{"formula": "B substituting for Si at the (112)[1-10] symmetric tilt grain boundary in C11b MoSi2", "case": "substituting for Si 2.8 Å from the boundary plane, one solute atom per 0.82 nm²", "xc": "r2SCAN", "remark": "not checked against measurements", "ΔE_seg from a substitutional site in bulk MoSi2 (negative = attractive) [eV]": 0.16}